DFT results

Y3CuO6 (P-1), (1 1 0) face, film thickness 5.8 Å by PBEsol -> surface energy 0.93 J/m²
AlNbO4 (I41md), (1 1 0) face, film thickness 9.1 Å by PBEsol -> surface energy 0.99 J/m²
Co2PtNi2 (C2/m), (0 0 1) face, film thickness 4.0 Å by EAM (force field) -> surface energy 2.53 J/m²
PtB (P-3m1), (11-20) face, film thickness 6.1 Å by HSE06 (remark: doubtful: it includes the strain energy of another functional's geometry) -> surface energy 1.91 J/m²
VSn2 (P6422), (0001) face, film thickness 7.3 Å by r²SCAN (remark: doubtful) -> surface energy 0.63 J/m²
Zr2Ta3Si4 (P21/c), (0 1 0) face, film thickness 3.4 Å by HSE06 (remark: doubtful: it includes the strain energy of another functional's geometry) -> surface energy 2.72 J/m²
MgGa (Cmcm), (0 1 0) face, film thickness 9.8 Å by PET-MAD-S 1.6 (machine-learned potential) -> surface energy 0.78 J/m²
ScNb2Si2 (P4/mbm), (1 0 0) face, film thickness 13.7 Å by r2SCAN+D3(BJ)-ATM -> surface energy 2.94 J/m²
Hf5AlPb2 (I4/mcm), (1 0 1) face, film thickness 9.8 Å by PET-MAD-S 1.6 (machine-learned potential) -> surface energy 1.66 J/m²
Pb5S3Se2 (C2/m), (1 1 0) face, film thickness 8.0 Å by LDA (remark: doubtful: it includes the strain energy of another functional's geometry) -> surface energy 0.52 J/m²
SrCa3Zn (Cm), (0 1 0) face, film thickness 4.1 Å by PBEsol -> surface energy 0.54 J/m²
ilmenite-type MgGeO3, (10-11) face, film thickness 4.1 Å by HSE06 -> surface energy 1.21 J/m²
Y2PtTe (R-3m), (11-20) face, film thickness 6.1 Å by r2SCAN+D3(BJ) -> surface energy 1.19 J/m²
YZr3 (P63/mmc), (0001) face, film thickness 5.2 Å by r²SCAN -> surface energy 1.33 J/m²
NbRhCoGa (F-43m), (1 1 0) face, film thickness 10.7 Å by PBEsol -> surface energy 1.92 J/m²
CaPuO4 (R-3m), (11-20) surface, 5.8 Å film by r²SCAN (remark: doubtful: it includes the strain energy of another functional's geometry) -> surface energy 0.83 J/m²
WRhPt (I4mm), (1 1 0) face, film thickness 5.8 Å by vdW-DF2 (remark: doubtful: it includes the strain energy of another functional's geometry) -> surface energy 1.86 J/m²
AuSn4Sb3 (Pmn21), (0 1 0) face, film thickness 8.0 Å by r2SCAN+SOC (remark: doubtful: it includes the strain energy of another functional's geometry) -> surface energy 0.35 J/m²
NbAu2 (I4/mmm), (001) surface, 18.1 Å film by PBEsol -> surface energy 1.27 J/m²
UCuPO (P4/nmm), (100) surface, 3.7 Å film by PBEsol+SOC (remark: doubtful: the cells may be in different spin or electronic states, so their differences needn't come from the stated change) -> surface energy 1.41 J/m²
La2Sb (P4/nmm), (100) surface, 9.2 Å film by HSE06 (remark: doubtful: it includes the strain energy of another functional's geometry) -> surface energy 0.82 J/m²
NbW4Mo (Amm2), (0 1 0) face, film thickness 9.5 Å by PBEsol (remark: doubtful: the cells may differ in a second way, such as a distortion that only some of them made, so their differences needn't come from the stated change) -> surface energy 4.01 J/m²
Na3GaI4 (I4/mmm), (1 0 0) face, film thickness 6.4 Å by MACE-MPA-0 (machine-learned potential) -> surface energy 0.08 J/m²
GaB2P2Sb (P3m1), (11-20) face, film thickness 7.2 Å by PBEsol -> surface energy 0.87 J/m²
NbIr3 (Pm-3m), (3 1 1) face, film thickness 4.7 Å by PBEsol -> surface energy 3.37 J/m²
ZnTe (Pmmn), (0 1 0) face, film thickness 19.8 Å by BEEF-vdW -> surface energy 0.14 J/m²; vs experiment: ZnTe (F-43m): surface energy = 0.56 J/m² ((110) face, fracture energy, fracture experiments)
Mg2RhAu (P4/mmm), (1 1 0) face, film thickness 11.4 Å by HISS+SOC (remark: doubtful: it includes the strain energy of another functional's geometry) -> surface energy 1.31 J/m²
La2Co2Ge2N (C2/m), (0 1 0) face, film thickness 3.9 Å by LDA (remark: doubtful: it includes the strain energy of another functional's geometry) -> surface energy 1.57 J/m²
LaIrAs2 (R-3m), (11-20) face, film thickness 10.2 Å by PET-OMat-S (machine-learned potential) -> surface energy 0.96 J/m²
Sc4Pt2Ag (R-3m), (10-11) surface, 11.8 Å film by PBEsol -> surface energy 1.50 J/m²
Pd2CuIn (I4/mmm), (100) surface, 10.1 Å film by r²SCAN -> surface energy 1.44 J/m²
Sc8Hf2Zr (P-1), (1 0 0) face, film thickness 15.8 Å by PET-OMat-S (machine-learned potential) -> surface energy 1.06 J/m²